At the HSE level, trigonal RhSrLiF6 (P312, No. 149) shows a computed bandgap energy of 4.72 eV.
According to MACE-MPA-0 (machine-learned potential), rhombohedral NbAlMg2O6 (R3, No. 146) has a ΔH_f of -2.89 eV per atom.
According to HSE, trigonal WHfSi2C4 (P3m1, No. 156) has a ΔH_f of 0.12 eV per atom.
According to r2SCAN+D3(BJ), rhombohedral Ti2ZrSe6 (R-3, No. 148) has a N(E) within ~0.2 eV of E_F of 0.120 states/eV per atom.
At the GGA-PBEsol level, rhombohedral Ge3C (R-3m, No. 166) (remark: without LO-TO splitting) shows an ω_max(Γ) of 899 1/cm.
According to HSE, monoclinic FeTlS2 (C2/m, No. 12) (remark: not the ground state; doubtful: it relaxed to a cell whose proportions differ from the given one's by over 8%) has a ΔH_f of 0.01 eV per atom.
At the BEEF-vdW level, monoclinic Cd3S2Se (C2, No. 5) shows an average volume per atom of 24.4 Å³ per atom.
According to GGA-PBEsol, monoclinic InGa2Y3N6 (C2/m, No. 12) (remark: without LO-TO splitting) has an ω_max(Γ) of 656 1/cm.